Q: What does DFT-r2SCAN give for an excess hydrogen atom in a-Cu<sub>60</sub>Zr<sub>40</sub> (mean over cells, without zero-point energy) (remark: this method missed its lab check on diffusion barriers; for H in metallic glasses such barriers are mostly above the measured ones; a learned potential made the glass)?
A: The permeability activation energy E<sub>Φ</sub> per atom referenced to H<sub>2</sub>(g) is -0.12 eV and the diffusion energy barrier is 0.79 eV.

Q: What does DFT-r2SCAN give for an extra H atom in amorphous W64B20N16 (in one cell, at the highest saddle of the easiest endless path, with nearby atoms W 1.79, W 1.81, W 1.83 Å away, without zero-point energy) (remark: not checked against measurements; for H in metallic glasses such barriers are mostly above the measured ones; a learned potential made the glass)?
A: The permeability activation energy E<sub>Φ</sub> per atom referenced to H<sub>2</sub>(g) is 0.84 eV and the diffusion energy barrier is 0.86 eV.

Q: What does RPBE on rescaled r2SCAN geometries give for an excess helium atom in a-Ti<sub>35</sub>Si<sub>22</sub>N<sub>43</sub> (in one cell, at the highest saddle of the easiest endless path, with nearby atoms Ti 1.93, Ti 2.21, N 2.25 Å away, without zero-point energy) (remark: not checked against measurements; for H in metallic glasses such barriers are mostly above the measured ones; a learned potential made the glass)?
A: The permeation activation energy per atom relative to He gas is 2.77 eV.

Task: estimate the DFT-r2SCAN result for an excess sulfur atom in a-TiSi (mean over cells, without zero-point energy) (remark: not checked against measurements; one hop may have a higher saddle; an unconverged hop may be higher; for H in metallic glasses such barriers are mostly above the measured ones; a learned potential made the glass).
Answer: E<sub>a</sub> per atom for permeation from triplet S<sub>2</sub>(g) 0.65 eV